PBEsol+DMFT predicts that Tl₂LiMnH₆ (space group P-3m1) has a largest paramagnetic-state d-shell local moment at long times of 2.242 μB and a maximum equal-time d-shell moment of 2.570 μB.

PBEsol+DMFT gives Fe incorporated on the Ir sublattice in TiIrCoAl (space group F-43m) (1/8 substitution) a largest paramagnetic-state d-shell local moment at long times of 0.640 μB and a maximum equal-time d-shell moment of 1.705 μB.

PBEsol+DMFT gives Zr substituting for Lu in Lu2MnSe4 (space group I41/amd) (1 in 8) a largest paramagnetic-state d-shell local moment at long times of 4.781 μB and a maximum equal-time d-shell moment of 4.804 μB.

PBEsol+DMFT predicts that ZrTi₂Co₃Cu₆ (space group Fmmm) has a largest paramagnetic-state d-shell local moment at long times of 0.075 μB, a maximum equal-time d-shell moment of 1.635 μB and a quasiparticle mass renormalization of 1.150.

PBEsol+DMFT gives RuZn6 (space group Fm-3m) a largest paramagnetic-state d-shell local moment at long times of 0.077 μB, a maximum equal-time d-shell moment of 1.305 μB and a quasiparticle mass renormalization of 1.060.

PBEsol+DMFT gives beta-MoB₂ a largest paramagnetic-state d-shell local moment at long times of 0.026 μB and a maximum equal-time d-shell moment of 1.720 μB.

PBEsol+DMFT predicts that Sb incorporated on the Se sublattice (site 1 of 2) in Mo₂VSe₂Te₄ (space group P3m1) (1/8 substitution) has a largest paramagnetic-state d-shell local moment at long times of 0.717 μB and a maximum equal-time d-shell moment of 1.991 μB.

PBEsol+DMFT predicts that Ta incorporated on the vanadium sublattice in 1T-VSe₂ (1/9 substitution) has a largest paramagnetic-state d-shell local moment at long times of 0.820 μB and a maximum equal-time d-shell moment of 1.993 μB.